crystal  symmetry  case  functional  linear thermal expansivity α averaged over 300–1200 K in molecular dynamics with a DFT-corrected ML force field [10⁻⁶/K]
Ti6Ni7Ga16  #225  temperature: 1200  PET-MAD corrected by r²SCAN, by classical dynamics  17.9
La3Ni4P4O2  #139  temperature: 1200  PET-MAD corrected by r²SCAN, by classical dynamics  12.9